Crystal & Space group & Case & Functional & Remark & Result \\
\hline
MgZn$_3$S$_2$Te$_2$ & No. 5 & uniaxial [100] strain of -0.8% & r2SCAN meta-GGA & - & minimum optical phonon frequency ω$_{min}$ at the Γ point (imaginary modes negative) 69.40 cm^-1 \\
MgSc$_2$GeN$_4$ & No. 121 & - & r2SCAN+D3(BJ) & - & atomic volume 13.0 Å^3/atom \\
Ge$_3$Si$_5$ & No. 121 & - & r2SCAN meta-GGA & without LO-TO splitting & highest-frequency Γ mode without LO–TO splitting 480 cm^-1 \\
L10 AuCu & No. 123 & - & r2SCAN+SOC & - & D(E) averaged from about 0.2 eV below to about 0.2 eV above E$_F$ 0.276 states/eV per atom; mean carrier speed at the Fermi energy 9.613 10⁵ m/s \\
Cd$_3$HgS$_2$Se$_2$ & No. 160 & (10$\bar{1}$0) biaxial strain, ε = +1% & r2SCAN meta-GGA & - & theoretical minimum vertical band gap 0.543 eV \\
YInS$_2$ & No. 166 & - & DFT (PBEsol) & - & CBM effective mass 0.89 m_e \\
Cs$_3$KH$_4$ & No. 221 & - & r2SCAN meta-GGA & - & CBM effective mass 0.54 m_e \\
kesterite BeCu$_2$SnSe$_4$ & - & - & SevenNet-0 (machine-learned potential) & - & C44 25.57 GPa; ν$_{VRH}$ 0.356; speed of sound (longitudinal, polycrystalline) 4.062 km/s; S-wave velocity of the polycrystalline material 1.922 km/s; θ$_D$^el 229.6 K \\
HfMo$_{2}$Te$_{8}$W & C2, no. 5 & - & DFT-LDA & - & D(E) averaged from about 0.4 eV below to about 0.4 eV above E$_F$ 0.558 states/eV per atom \\
PbMg$_4$SeTe$_4$ & No. 139 & - & DFT (PBEsol) & - & atomic volume 26.3 Å^3/atom \\
PdSnSb & No. 216 & - & r2SCAN meta-GGA & - & density 8.199 g cm⁻³; mean nearest-neighbour distance 2.836 Å; a-axis lattice constant 6.550 Å; average Pd-site bond length (8 nearest neighbors) 2.836 Å \\
HgBiP & No. 156 & - & DFT-LDA & - & D(E) averaged from about 0.2 eV below to about 0.2 eV above E$_F$ 0.334 states/eV per atom \\
Al$_2$NP & No. 156 & under 5 GPa pressure & HSE06 hybrid DFT & - & theoretical minimum vertical band gap 0.343 eV \\
Cu$_5$Sn & No. 10 & - & HSE12s+SOC & - & D(E) averaged from about 0.4 eV below to about 0.4 eV above E$_F$ 0.214 states/eV per atom \\
TiTa$_5$Pt$_2$ & No. 115 & - & EAM (force field) & - & minimum optical phonon frequency ω$_{min}$ at the Γ point (imaginary modes negative) 66.07 cm^-1 \\
Al$_2$PBi & No. 26 & - & r2SCAN meta-GGA & - & formation energy from the elements -0.30 eV/atom \\
LiYPdSi & No. 216 & - & PBEsol+DMFT & - & theoretical VBM–CBM gap 0.43 eV \\
In$_3$Al$_2$P$_4$As & No. 44 & - & DSH+SOC & - & theoretical VBM–CBM gap 2.03 eV \\
MgHgZn$_2$S$_4$ & No. 156 & - & HSE06 hybrid DFT & - & theoretical minimum vertical band gap 2.029 eV \\
Hf2V2CN2 & Imm2 & - & HSE06 hybrid DFT & - & D(E) averaged from about 0.2 eV below to about 0.2 eV above E$_F$ 0.269 states/eV per atom \\
Ca$_3$HgF$_8$ & No. 221 & - & B3PW91 & - & theoretical VBM–CBM gap 5.52 eV \\
Na$_2$CdPbO$_4$ & No. 121 & - & r2SCAN meta-GGA & - & max. Γ phonon freq. (computed cell) 564.4 cm^-1 \\
SiSeS & No. 24 & - & PET-OMAD-S+D3(BJ) (machine-learned potential) & doubtful: it relaxed to a cell whose proportions differ from the given one's by over 8% & atomic volume 21.7 Å^3/atom \\
Y$_2$CN$_2$O$_2$ & No. 194 & - & DD-RSH-CAM & - & theoretical VBM–CBM gap 6.29 eV \\
CdZn2S2Te & P3m1 & - & PET-OMat-S (machine-learned potential) & - & C44 19.04 GPa; ν$_{VRH}$ 0.314; speed of sound (longitudinal, polycrystalline) 4.109 km/s; S-wave velocity of the polycrystalline material 2.139 km/s; θ$_D$^el 242.8 K \\
AlNiPt$_2$ & No. 123 & - & HSEsol & - & atomic volume 13.3 Å^3/atom \\
CoPd$_8$ & No. 139 & - & r2SCAN meta-GGA & - & net magnetization 0.58 μ_B/atom \\
AgAuCuPSe$_4$ & No. 82 & - & MS-PBEl & - & theoretical VBM–CBM gap 0.00 eV \\
TiZr$_3$SSe$_7$ & No. 156 & - & r2SCAN+rVV10 & doubtful: it includes the strain energy of another functional's geometry & formation energy from the elements -1.53 eV/atom \\
Ta$_2$Mo$_2$CN & No. 44 & - & r2SCAN meta-GGA & - & D(E) averaged from about 0.2 eV below to about 0.2 eV above E$_F$ 0.425 states/eV per atom; isotropically averaged Drude plasma energy 4.316 eV; directionally averaged resistivity–mean free path product 12.31 10⁻¹⁶ Ω m² \\
Ba$_2$SeS$_2$ & No. 36 & - & r2SCAN meta-GGA & - & mean nearest-neighbour distance of S 2.722 Å \\
PbWF$_6$ & No. 225 & cell parameters taken from CaWF$_6$ & r2SCAN meta-GGA & - & theoretical VBM–CBM gap 0.00 eV \\